Task: estimate the r²SCAN+rVV10 with HSE06 band edges result for an orthorhombic germanium monosulfide (001)/cubic hafnium oxide (110) junction.
Answer: valence offset (film less substrate) 2.21 eV and conduction offset (film less substrate) -1.54 eV

Task: estimate the r²SCAN+rVV10 result for an orthorhombic platinum digermanide (110)/half-Heusler LiAlSi (110) junction (remark: this method failed a lab check: work of separation).
Answer: work of separation 1.26 J/m²

Task: estimate the r²SCAN+rVV10 result for the cobalt (10-10)–1L-MoSe2 interface.
Answer: change of vacuum level on adding the sheet -0.700 eV

Q: What does r²SCAN+rVV10 with HSE06 band edges give for the MAX-phase Ti2AlN (0001)/tetragonal Si3Ge (112) [diamond structure (110)] interface (remark: this method failed a lab check: a barrier's change between two metals on one substrate)?
A: The electron barrier is 0.33 eV and the hole barrier is 0.49 eV.

Q: What does r²SCAN+rVV10 with HSE06 band edges give for Fm-3m PrH2(111) on Cmcm AgCuS(100) (remark: this method failed a lab check: a barrier's change between two metals on one substrate; 4f levels left out)?
A: The electron barrier is 0.51 eV and the hole barrier is 0.62 eV.

Task: estimate the r2SCAN result for Sc substituting for Ni at the NiSi(010)/Si(001) interface (impurity sheet density 0.84×10¹⁴ cm⁻²) (remark: another sort of site lies lower; an idealized interface; this method failed its lab check).
Answer: segregation energy (from the interior of NiSi) -1.55 eV and shift of the electron barrier (doped less clean) -0.05 eV

Task: estimate the r²SCAN+rVV10 with HSE06 band edges result for an orthorhombic La3TaO7 (110)/fluorite calcium fluoride (111) junction.
Answer: valence offset (film less substrate) 3.97 eV and conduction offset (film less substrate) -0.59 eV

Q: What does r²SCAN+rVV10 give for a cubic lanthanum oxide (110)/tetragonal InGaP2 (112) [zincblende (110)] junction?
A: The work of separation is 1.37 J/m², the shortest distance across is 1.91 Å and the interface dipole is -2.98 eV.

Task: estimate the r²SCAN with HSE06 band edges result for a film of largely disordered Hf3Ru on a-HfO2, with 4.5 O/nm² at the interface (remark: a learned potential made the glass; doubtful).
Answer: hole barrier 4.503 eV

Q: What does r²SCAN+rVV10 give for a L12 ScRh3 (100)/tetragonal Ba2Nb5O9 (001) junction?
A: The work of separation is 2.14 J/m², the shortest distance across is 2.33 Å and the contact potential is 1.94 eV.

Q: What does dielectric-dependent PBE0 give for the a-Y0.7Ca0.3O1.35/gallium nitride interface (remark: a learned potential made the glass)?
A: The computed insulator gap is 5.536 eV.

Q: What does r²SCAN+rVV10 give for F-43m GaP(110) on I4/m Ga2Te5(101)?
A: The work of separation is 0.91 J/m², the shortest distance across is 2.37 Å and the interface dipole is 0.11 eV.

Task: estimate the r²SCAN+rVV10 result for the vanadium nitride (100)–1L-SnO interface.
Answer: unrelaxed work of separation 0.533 J/m², spacing 2.941 Å, work function of the contact 3.775 eV and change of vacuum level on adding the sheet -0.166 eV

Task: estimate the r²SCAN+rVV10 result for the zirconium carbide (100)–1L-SnO interface.
Answer: unrelaxed work of separation 0.543 J/m², spacing 3.013 Å, work function of the contact 4.090 eV and change of vacuum level on adding the sheet -0.008 eV

Task: estimate the HSE06 + spin-orbit coupling result for AlP/GaP on AlP(110).
Answer: electron barrier from the first layer into the second 0.573 eV, hole barrier from the first layer into the second -0.622 eV, computed first layer's gap 2.250 eV and computed second layer's gap 2.201 eV
As measured, the interface of AlP with GaP (zincblende) has a valence band offset of 0.55 eV (GaP's edge is the higher).

Q: What does r2SCAN give for the a-Ga0.9Lu0.1O1.09N0.27/gallium nitride interface (remark: a learned potential made the glass)?
A: The insulator density is 5.558 g/cm³ and the insulator's optical permittivity is 3.836.

Q: What does r2SCAN give for the a-SiTiO4/4H-SiC interface (remark: a learned potential made the glass)?
A: The insulator density is 2.429 g/cm³ and the insulator's optical permittivity is 2.849.

Task: estimate the r²SCAN+rVV10 with HSE06 band edges result for the gold (111)–lanthanum phosphate (010) (monazite structure) interface.
Answer: electron barrier 4.38 eV

Task: estimate the r²SCAN+rVV10 result for a cubic cobalt monosilicide (110)/tetragonal tantalum dioxide (100) junction.
Answer: work of separation 1.19 J/m², shortest distance across 1.72 Å and contact potential 0.52 eV

Q: What does r²SCAN+rVV10 give for an orthorhombic silver thiophosphate (010)/orthorhombic La3TaO7 (110) junction?
A: The work of separation is 0.87 J/m², the shortest distance across is 2.11 Å and the interface dipole is 2.01 eV.

Task: estimate the r2SCAN result for amorphous Si0.7Al0.3O1.59N0.18 on monolayer MoS2 (remark: a learned potential made the glass; this method failed its lab check).
Answer: insulator density 2.367 g/cm³ and insulator's optical permittivity 2.336

Q: What does r²SCAN+rVV10 with HSE06 band edges give for the hexagonal niobium diselenide (0001)/cubic SiC2N4 (111) interface (remark: this method failed a lab check: a barrier's change between two metals on one substrate)?
A: The electron barrier is 3.44 eV and the hole barrier is 2.12 eV.

Task: estimate the r2SCAN result for diplatinum silicide/6H-SiC (000-1).
Answer: interface energy 1.43 J/m²

Task: estimate the r²SCAN+rVV10 result for Pm-3m LuPd(110) on R-3 Pd20Te7(11-20).
Answer: work of separation 2.91 J/m², shortest distance across 2.63 Å and contact potential -1.34 eV